Calculated properties

Crystal; Symmetry; System; Theory; Remark; Result
Co_Mo-V_Se defect pair in a free-standing 2H-MoSe2 monolayer; -; -; r2SCAN+rVV10; -; equilibrium charge state at midgap 0.00 e
aluminum atom replacing tin in a free-standing SnO monolayer; -; -; dielectric-dependent range-separated hybrid r2SCAN; -; "equilibrium charge state at midgap 1 e; stable charge state, max. 1 e; q_min (stable charge states) -1 e"
an adatom of Pt on free-standing monolayer 1T-ZrSe2; -; -; rev-vdW-DF2; -; equilibrium charge state at midgap 0.00 e
BN; F-43m; interstitial Si, with the pure elements as reservoirs; rev-vdW-DF2 with HSE06 band edges; "a lower state may be missing; the guest may have taken a host atom's site; not checked against measurements"; thermodynamically stable charge state at E_F = E_VBM + E_g/2 1 e
an adatom of Cl on the Se face on free-standing monolayer MoSSe (Janus 2H); -; -; r2SCAN+rVV10; -; equilibrium charge state at midgap -1 e
Nb on W's site beside P on S's site in free-standing monolayer 2H-WS2; -; -; r2SCAN+rVV10; -; equilibrium charge state at midgap -1 e
free-standing 1T-ZrS2 monolayer with Si at the S site; -; -; r2SCAN+rVV10; a further charge may be stable; equilibrium charge state at midgap 2 e
adjacent Nb-on-Mo and P-on-S substitution pair in suspended monolayer 2H-MoS2; -; -; rev-vdW-DF2; -; equilibrium charge state at midgap -1 e
W adsorbed on free-standing single-layer 2H-WSe2 with 2% biaxial compressive strain; -; -; dielectric-dependent range-separated hybrid r2SCAN; a charge is only barely stable; "equilibrium charge state at midgap 0.00 e; stable charge state, max. 1 e; q_min (stable charge states) -1 e"
free-standing puckered SnS ML with Al at one Sn site; -; -; dielectric-dependent range-separated hybrid r2SCAN; -; "equilibrium charge state at midgap 1 e; stable charge state, max. 1 e; q_min (stable charge states) -1 e"
Ga on In's site beside a vacancy of Se in free-standing monolayer InSe; -; -; r2SCAN+rVV10; -; equilibrium charge state at midgap 0.00 e
interstitial Fe inside the layer in free-standing monolayer 1T-PtSe2; -; -; HSE06 hybrid DFT; -; "equilibrium charge state at midgap 0.00 e; stable charge state, max. 1 e; q_min (stable charge states) -1 e"
B interstitial inside the layer of free-standing monolayer 1T-SnS2; -; -; r2SCAN+rVV10; a further charge may be stable; equilibrium charge state at midgap 1 e
Se_S in free-standing monolayer penta-PdS2; -; -; HSE06 hybrid DFT; -; "equilibrium charge state at midgap 0.00 e; unique stable charge state 0.00 e"